Simulation summary

crystal, symmetry, functional, theoretical band gap [eV]
Cu4P, "I4/m, tetragonal", HSE06 hybrid DFT, 0.0